Simulation summary

At the PBE0-D3(BJ) level, the gas-phase reaction Ge2H6 → GeH2(GeH3) + H shows a BDE_298 of 331.5 kJ mol⁻¹ and a reaction entropy ΔS_r (298 K, 1 bar) of 133 J/(mol K).
According to r²SCAN+rVV10, the reaction Si-O + HBr → Si-Br + H-O of one molecule with one Si-O bond in Si2N2O (amorphous) (site selected for a low-energy activated complex, Si–O distance 1.62 Å, first shell of 2 O and 2 N for the attacked Si and 2 Si for the leaving O, Si–O–Si = 120°) (remark: a learned potential made the glass; the attacked bond doesn't fully break) has a calculated zone-centre energy gap of the cell at the product geometry of 3.15 eV.
According to r²SCAN ΔSCF, a F_i-Al_Zn pair in InGaZnO4 (IGZO) (space group P2/m, #10) (Ga and Zn ordered in rows, charge 0, atom: Al with 5 O at 1.79 to 2.15 Å and 1 F at 1.83 Å, part of the defect) (remark: such values missed their lab check, which had only other elements) has an Al 2p binding energy minus that of aluminum substituting for gallium in charge state 0 of -0.13 eV, an Al 2p BE shift due to initial-state effects, relative to the Al-on-Ga defect at q = 0 of -0.19 eV and a final-state component of the Al 2p CLS (vs. Al_Ga with q = 0) of 0.06 eV.
According to r²SCAN+rVV10, one sodium atom on an unsupported 1T-ZrS2 monolayer with two sulfur vacancies, one on each side, at the closest possible distance (initial adsorption site, periodic layer of 46 atoms per supercell) (remark: the spin state depends on the k-mesh) has an E_HOMO vs. vacuum level on the side with the atom of -5.18 eV and an ε_LUMO relative to E_vac on the atom's side of -5.04 eV.
According to binary-encounter-Bethe (BEB) theory on Hartree-Fock orbitals with an ωB97M-V threshold, gaseous RuOCl3 (name: trichlorooxoruthenium) (remark: not checked against measurements; Hartree-Fock's electronic state may differ from DFT's) has a total ionisation cross section σ_ion for 12 eV electrons of 0.0968 Å², a total ionisation cross section σ_ion for 15 eV electrons of 1.15 Å², a total ionisation cross section σ_ion for 20 eV electrons of 4.18 Å², a total ionisation cross section σ_ion for 30 eV electrons of 8.65 Å², a total ionisation cross section σ_ion for 50 eV electrons of 12.6 Å² and a total ionisation cross section σ_ion for 70 eV electrons of 13.6 Å².
According to r²SCAN+rVV10, a free-standing (110) film of 5 cation layers cut from polar orthorhombic (Pmn21) HfO2 (indexed on a 3.4 × 5.1 × 3.8 Å cell, at +3% biaxial strain, bare) (remark: not checked against measurements; the k-mesh can miss a band edge) has a depth of the bulk conduction band minimum below the mean vacuum level of the two faces of 3.17 eV.
At the r²SCAN+rVV10 level, Ca-doped tetragonal (P42/nmc) HfO2 with Ca on 3.12% of cation sites and compensating vacancies on 1.56% of O sites (polar-phase (111) in-plane lattice, ε_∥ = +1%, this phase in its lowest-energy epitaxial orientation, single quasirandom Hf31CaO63 supercell) (remark: the tetragonal cell is distorted, and is tetragonal only on average) shows a mean Born dynamical charge of Ca of 2.52 e, a mean Born dynamical charge of Hf of 5.18 e and a mean Born dynamical charge of O of -2.59 e.
According to RPBE//rev-vdW-DF2, the surface reaction Al(CH3CH(CH2)CH3)I(ads) → AlI(ads) + CH3CH(CH2)CH3(ads) on aluminum-terminated Al3Ta(110) (remark: this method puts whole depositions too far uphill; the surface itself rearranges) has a reaction energy with each species adsorbed separately of 0.55 eV.